Simulation summary

[r²SCAN] Ag₃Ga₄O₈ (space group R3̄m): B0 = 135 GPa
[r²SCAN] ordered Ba₀.₅Sr₀.₅Ge₀.₅Si₁.₅ (space group Pnma): B0 = 37 GPa